HSE06 + transition-state theory with a kT/h prefactor predicts that a dangling bond of N3≡Si• type near the Si$_3$N$_4$ interface with both polar faces of Al$_{0.25}$Ga$_{0.75}$N (1.0 Å into the amorphous Si3N4 from interface 2, the N face, (000-1), of Al0.25Ga0.75N against Si3N4, total charge 0, reaction: Si-H + NH3 → Si-NH2 + H2) (remark: one path at one site in one model; not checked against measurements) has a log10 k$_f$ (k$_f$ in s⁻¹, ZPE-corrected) at 125 °C of -11.1, a log10 k$_f$ (k$_f$ in s⁻¹, ZPE-corrected) at 400 °C of -1.1, a common logarithm of the zero-point-corrected back-reaction rate in s⁻¹ at 125 °C of -2.8 and a common logarithm of the zero-point-corrected back-reaction rate in s⁻¹ at 400 °C of 3.8.